Calculated properties

AuCr3 in Pm-3n, #223 | HSE03 | computed band gap: 0.0 eV